Computed values

Within PBEsol, orthorhombic Zr2Nb2MoAl (Cmcm, no. 63) is found to have a crystal density of 7.36 g/cm3 and a total DOS at the Fermi energy of 1.10 per eV per atom.
Within r2SCAN, monoclinic NaLaGeS4 (P2_1, no. 4) is found to have a formation energy from the elements of -1.44 eV atom⁻¹.